Calculations on orthorhombic Al6Re (Cmcm, No. 63) (stoichiometric crystal) with RPBE + transition-state theory with r²SCAN vibrations (remark: the same calculation in r2SCAN missed its lab check on diffusion in compounds; a lower path may exist) yield an Arrhenius activation energy of the a-axis net-transport diffusion coefficient (not the tracer one) of Re at 300 °C of 3.83 eV, a log₁₀ of the a-axis Re diffusivity for net mass transport (not the tracer diffusivity) in cm²/s at 100 °C of -50.6, a log₁₀ of the a-axis Re diffusivity for net mass transport (not the tracer diffusivity) in cm²/s at 300 °C of -32.5 and a log₁₀ of the a-axis Re diffusivity for net mass transport (not the tracer diffusivity) in cm²/s at 400 °C of -27.5.